- Ta₂Hf (space group P6₃/mmc): r²SCAN G-modulus 31 GPa, Young's modulus 87 GPa
- YMn6Sn6 (space group P6/mmm): r²SCAN G-modulus 48 GPa, Young's modulus 113 GPa
- Hf4NbN5 (space group I4/m): r²SCAN G-modulus 159.1 GPa, Young's modulus 403 GPa
- pyrochlore Mn₂Y₂O₇: r2SCAN+U G-modulus 121 GPa, Young's modulus 303 GPa